{"compound": "Ca2Ag3AlSn4", "space_group": "C222", "system": "Zn_Sn defect (site 3 of 3), 1 out of 12", "method": "PET-OMat-S (machine-learned potential)", "ΔE_sub [eV]": 0.24}
{"compound": "La4ZnAl2", "space_group": "R-3m", "method": "mBEEF", "remark": "doubtful: it includes the strain energy of another functional's geometry", "formation energy [eV per atom]": -0.27}